Simulation summary

formula; case; theory; remark; initial-state O 1s binding-energy shift (relative to its element's mean in the defect-free film) [eV]; initial-state O 1s binding-energy shift (relative to the same atom without the defect) [eV]
InGaZnO4 in the amorphous state; "O atom (bonded to 2 In and 2 Zn; 3.61 Å from the defect) at interstitial H (charge -1; as a hydroxyl; nearest metals In at 2.6 Å, Zn at 2.6 Å, Ga at 2.7 Å, Ga at 2.8 Å and In at 3.0 Å)"; r²SCAN; "not checked against measurements; a learned potential made the glass; metals trap two of the electrons, and in HSE06 such forms are almost never as stable as charge +1; includes a lasting rearrangement of the glass; without the cell's charged background, about 0.2 eV higher per unit of positive charge; with the core hole its sign may differ"; -0.51; 0.01